DFT results

r2SCAN predicts that orthorhombic Ir<sub>2</sub>S<sub>3</sub> (Pbcn) has an elastic constant C<sub>11</sub> of 348 GPa, an elastic constant C<sub>12</sub> of 104 GPa, an elastic constant C<sub>13</sub> of 96.9 GPa, an elastic constant C<sub>22</sub> of 335 GPa, an elastic constant C<sub>23</sub> of 151 GPa and an elastic constant C<sub>33</sub> of 330 GPa. r2SCAN gives orthorhombic LaLiGeO<sub>4</sub> (Pbcn) a per-atom electron population of the occupied Ge(4p) states of 1.0, a VBM-referenced center of mass of the occupied Ge 4p partial DOS of -3.45 eV, a per-atom electron population of the occupied O(2p) states of 5.0 and a VBM-referenced center of mass of the occupied O 2p partial DOS of -1.75 eV. r2SCAN+rVV10 gives Rb4RhSbBr12 (P4/mmm) a per-atom electron population of the occupied Sb(5p) states of 2.4, a per-atom electron population of the occupied Br(4p) states of 5.4 and an occupied Br 4p band centre relative to E<sub>F</sub> of -2.28 eV. r2SCAN+U+rVV10 gives C7H9CoNO7 (P-1) a m<sub>e</sub>* (26° from a*) of 6.0 m_0 and an effective mass of electrons at an angle of 14° to the crystallographic b axis of 12 m_0.